hexagonal Al1 O3 Sb1 [P6_322] by r²SCAN+rVV10 => bulk modulus B 49 GPa
orthorhombic PdAl3 intermetallic [Cmcm] by DFT (PBEsol) => bulk modulus B 103 GPa
rhombohedral barium platinum antimonide (BaPt4Sb6) [R-3] by r²SCAN+rVV10 => bulk modulus B 104 GPa
HfTaCuAl3 [R3m] by DFT (r2SCAN) => bulk modulus B 154 GPa
orthorhombic Ge1 La4 Te4 [Cmce] by r²SCAN+D4 => bulk modulus B 53 GPa
hexagonal WRh3 intermetallic [P6_3/mmc] by DFT (r2SCAN) => bulk modulus B 313 GPa
hexagonal B3 C1 Sc2 [P6/mmm] by DFT (r2SCAN) => bulk modulus B 214 GPa
rhombohedral K1 La3 Ni1 Pt1 Te3 [R-3m] by r²SCAN+D4 => bulk modulus B 47 GPa
orthorhombic Hf19Os25Ga11 intermetallic [Fmm2] by DFT (r2SCAN) => bulk modulus B 232 GPa
triclinic lanthanum platinum thorium nitride (LaPtThN3) [P-1] by DFT (r2SCAN) => bulk modulus B 158 GPa
trigonal cobalt gallium germanide (Co8Ga7Ge5) [P3m1] by DFT (r2SCAN) => bulk modulus B 164 GPa
hexagonal niobium sulfide (Nb2S3) [P6_322] by DFT (r2SCAN) => bulk modulus B 103 GPa
Li4Ta3Mo4Re3N16 [Amm2] by DFT (r2SCAN) => bulk modulus B 259 GPa
triclinic gadolinium aluminum titanium oxide (GdAlTiO5) [P-1] by r²SCAN+U => bulk modulus B 166 GPa
Bi3SBr7 [P3m1] by r²SCAN+D4 => bulk modulus B 15 GPa
Cu4Se3 [P63/m] by DFT (r2SCAN) => bulk modulus B 43 GPa